Calculated properties

At the PBEsol on r2SCAN geometries level, Rh diffusion via vacancies in NiAl (Pm3̄m) (on Ni's site, paired with a vacancy of Ni) (remark: not checked against measurements) shows an impurity–vacancy binding energy (positive if attractive) of 0.03 eV.